First-principles data

- triclinic Fe7(AsO4)6 in P-1: hybrid DFT (HSE06) theoretical bandgap energy 1.6 eV
- triclinic Sr6MgW4O18 in P1: hybrid DFT (HSE06) theoretical bandgap energy 2.0 eV
- cubic CoZr6Br15 in Im-3m: r2SCAN+rVV10 rigidity modulus 22.4 GPa, Young modulus 55.0 GPa, Poisson's ratio (μ) 0.22, ρ 4.94 g cm⁻³, incompressibility K 33.3 GPa, universal elastic anisotropy (A_U) 0.07
- orthorhombic BaTeSe in Imm2: r2SCAN+rVV10 free-carrier plasma frequency 3.55 eV, root-mean-square Fermi velocity 9.77 ×10⁵ m/s, ρλ 46.6 ×10⁻¹⁶ Ω m², ħω_p,min 0.23 eV, largest principal plasma frequency 5.87 eV, best-axis ρλ 20.1 ×10⁻¹⁶ Ω m²
- monoclinic Sc3Hf2Co2 in C2/m: DFT (r2SCAN) electric field gradient V_zz at Hf 6.44 ×10²¹ V/m², asymmetry parameter η of the Hf EFG tensor 0.79, abs(C_Q) for Hf 525 MHz, frequency of the uppermost Hf NQR line 105 MHz, electric field gradient V_zz at Co -6.72 ×10²¹ V/m², asymmetry parameter η of the Co EFG tensor 0.62
- orthorhombic C6H4CrErNO6 in P2_12_12_1: r2SCAN+rVV10 shifted to the HSE06 gap (remark: 4f levels left out) direct absorption onset at α = 1 μm⁻¹ 3.69 eV, theoretical absorption onset energy minus bandgap 0.10 eV, direct absorption onset at α = 10 μm⁻¹ 4.06 eV, 589 nm absorption coefficient due to k-conserving transitions 0.00 per μm, ideal solar conversion efficiency of a 0.5 micron thick PV cell without phonon-assisted absorption 0.5 %
- Ba2Ge5N8 in Pmn21: DFT (r2SCAN) per-atom electron population of the occupied Ba(5p) states 5.9, occupied Ba 5p band center relative to the valence band maximum -11.81 eV, per-atom electron population of the occupied Ge(4s) states 0.8, occupied Ge 4s band center relative to the valence band maximum -10.24 eV, per-atom electron population of the occupied Ge(4p) states 1.3, occupied Ge 4p band center relative to the valence band maximum -4.58 eV
- tetragonal Sr2PdAu3Zn4 in P-4m2: DFT (r2SCAN) ε″ (interband, 3 eV) 5.6, ε″ (interband, 5 eV) 4.4
- orthorhombic Cs2Zn3GeP4 in C222: r2SCAN+rVV10 theoretical bandgap energy 0.2 eV
- tetragonal BaNi2InSn in P4/nmm: DFT (r2SCAN) free-carrier plasma frequency 3.87 eV, root-mean-square Fermi velocity 4.02 ×10⁵ m/s, ρλ 14.1 ×10⁻¹⁶ Ω m², ħω_p,min 3.02 eV, largest principal plasma frequency 4.24 eV, best-axis ρλ 11.5 ×10⁻¹⁶ Ω m²
- Ti5NbAl4 in P4/mmm: DFT (r2SCAN) volume-specific absorption cross-section σ_abs/V of a small sphere in H₂O (400–700 nm) 14 μm²/μm³, volume-specific absorption cross-section σ_abs/V of a small sphere in H₂O (700–1350 nm) 4.1 μm²/μm³
- hexagonal Ta2NbAlB8 in P6/mmm: DFT (r2SCAN) mean Bader atomic volume of tantalum 11.6 Å3, mean Bader atomic volume of niobium 11.4 Å3, mean Bader atomic volume of aluminum 4.3 Å3, mean Bader atomic volume of boron 8.7 Å3
- tetragonal Y2Pd4GaSi3 in P-4m2: DFT (r2SCAN) free-carrier plasma frequency 4.87 eV, root-mean-square Fermi velocity 5.84 ×10⁵ m/s, ρλ 12.8 ×10⁻¹⁶ Ω m², ħω_p,min 3.58 eV, largest principal plasma frequency 5.40 eV, best-axis ρλ 10.4 ×10⁻¹⁶ Ω m²
- monoclinic Sc6Si2BiSe3 in C2/m: DFT (r2SCAN) electric field gradient V_zz at Si -0.46 ×10²¹ V/m², asymmetry parameter η of the Si EFG tensor 0.00, electric field gradient V_zz at Bi -4.06 ×10²¹ V/m², asymmetry parameter η of the Bi EFG tensor 0.51, abs(C_Q) for Bi 41.4 MHz, frequency of the uppermost Bi NQR line 6.76 MHz
- rhombohedral manganese(IV) carbonate in R-3: hybrid DFT (HSE06) max. abs. magnetic moment per Mn atom (within atomic spheres) 2.71 μB
- cubic CuTi4S8 in F-43m: DFT (r2SCAN) per-atom electron population of the occupied Cu(3d) states 9.6, centre of gravity of the occupied Cu 3d states with respect to the Fermi energy -2.59 eV, per-atom electron population of the occupied Ti(3d) states 2.6, centre of gravity of the occupied Ti 3d states with respect to the Fermi energy -3.60 eV, per-atom electron population of the occupied S(3p) states 4.6, centre of gravity of the occupied S 3p states with respect to the Fermi energy -3.75 eV
- tetragonal Ti2CuIn in P4/mmm: DFT (r2SCAN) minimum Ti–Cu interatomic distance 2.69 Å, In–In nearest-neighbor distance 2.89 Å
- monoclinic InCrCl4 in C2/c: hybrid DFT (HSE06) max. abs. magnetic moment per Cr atom (within atomic spheres) 2.73 μB
- KLiInAs2 in C2/m: r2SCAN+rVV10 shifted to the HSE06 gap theoretical absorption onset energy minus bandgap 0.08 eV, direct absorption onset at α = 10 μm⁻¹ 1.62 eV, 589 nm absorption coefficient due to k-conserving transitions 14 per μm, ideal solar conversion efficiency of a 0.5 micron thick PV cell without phonon-assisted absorption 18.5 %
- orthorhombic TlEuMo2O8 in Pbcn: DFT (r2SCAN) bulk/shear modulus ratio 2.53, longitudinal acoustic velocity 3.15 km/s, transverse sound velocity 1.60 km/s, mean acoustic wave velocity 1.80 km/s, θ_Debye 211 K, minimum lattice thermal conductivity κ_min 0.55 W/m·K
- hexagonal NdMn6Ge6 in P6/mmm: DFT (r2SCAN) (ρλ)_max (worst transport axis) 78.3 ×10⁻¹⁶ Ω m²
- triclinic C12H14CoN4O4S2 in P-1: r2SCAN+rVV10 electric field gradient V_zz at Co -15.4 ×10²¹ V/m², asymmetry parameter η of the Co EFG tensor 0.30, abs(C_Q) for Co 157 MHz, frequency of the uppermost Co NQR line 33.3 MHz
- tetragonal MnPd5Al in P4/mmm: DFT (r2SCAN) avg. Bader charge (Mn) 0.97 e, avg. Bader charge (Pd) -0.60 e, avg. Bader charge (Al) 2.01 e
- Hf2V3Mo in R-3m: DFT (r2SCAN) total DOS at the Fermi energy calculated with SOC 1.28 per eV per atom